Computed values

gaseous SnEt4, name: tetraethyltin / r²SCAN-D4//ωB97X-D3(BJ) (remark: not checked against measurements) / IE_v: 8.25 eV / adiabatic ionization energy (AIE): 7.65 eV
the gas-phase dissociation Au(PMe3) → Au + PMe3 / r²SCAN-D4//ωB97X-D3(BJ) (remark: not checked against measurements) / 0 K bond dissociation energy: 1.74 eV
appearance of O⁺ from gaseous HCHO under electron impact (co-products: CH$_2$ + 2 e⁻) / CCSD(T)//ωB97X-D3(BJ) (remark: not checked against measurements) / thermochemical threshold at 0 K: 21.12 eV
one Co atom on free-standing monolayer h-BN with a single B vacancy, at 4% biaxial tension / RPBE on r²SCAN+rVV10 geometries (remark: the same calculation in r2SCAN+rVV10 missed its lab check) / binding energy at the most stable site, relative to the free atom (positive = bound): 7.63 eV / energy relative to an adatom on the pristine sheet at its deepest site: -7.46 eV
melt-quenched amorphous InGaZnO$_4$ (quench rate 270 K/ps), Ga atom (with a share of the trapped electrons; neighbours O at 1.85, 1.92 and 1.95 Å; nearest metal In at 2.62 Å; 2.16 Å from the defect) at an O vacancy holding one H (charge -1; as H on metal; the missing O was bonded to 1 In, 1 Ga and 2 Zn; nearest metals Zn at 1.8 Å, In at 2.0 Å, Ga at 2.2 Å, Zn at 2.3 Å and In at 3.4 Å) / LAK on r²SCAN geometries (remark: such values missed their lab check; a learned potential made the glass; it may ionize in a larger cell; metals trap two of the electrons, and in HSE06 such forms are almost never as stable as charge +1; includes a lasting rearrangement of the glass) / ⁷¹Ga quadrupolar coupling constant C_Q: 18.7 MHz / electric-field-gradient (EFG) asymmetry η: 0.68
fluorinated α-Al2O3(0001), with 15.3 bridging F per nm², after replacing 1.5 O per nm² by 2 F each, 1.37 nm² cell / r²SCAN+rVV10 (remark: a rebuilt layer, which a real surface needn't reach) / broken backbonds per supercell: 1
gallium phosphide (GaP) (F$\bar{4}$3m, No. 216), C_P at the (111) intrinsic stacking fault, charge state -1 / r2SCAN (remark: not checked against measurements) / dopant segregation energy at the site closest to the fault plane, taken from the side of the polar fault with the lower dopant energy, negative values meaning segregation is favored: 0.061 eV / dopant segregation energy at the most favorable site near the fault, taken from the side of the polar fault with the lower dopant energy, negative values meaning segregation is favored: 0.004 eV
hydroxylated β-Ga$_2$O$_3$(010) with 5.8 terminal and 5.8 bridging OH/nm², reaction O-H* + Sn(tBu)(NMe2)3 → O-Sn(tBu)(NMe2)2* + HNMe2 (first ligand exchange), A = 1.37 nm² per surface cell / ωB97M-V//r²SCAN+rVV10 (remark: r2SCAN+rVV10 missed its lab check on barriers; other bonds change too) / energy barrier measured from the adsorbed state: 0.25 eV / transition state energy with respect to the isolated reactants: -1.12 eV / backward barrier from the adsorbed products: 0.24 eV